## Ag5HgCl12 (#2)
r2SCAN+rVV10 results
formation energy from the elements: -0.6 eV per atom